DFT results

Crystal  Symmetry  System  Functional  Volume [Å3/atom]
ordered CdSe0.5Te0.5  R3m, rhombohedral  -1% biaxial strain in the (0001) plane  PET-MAD-S 1.6+D3(BJ) (machine-learned potential)  31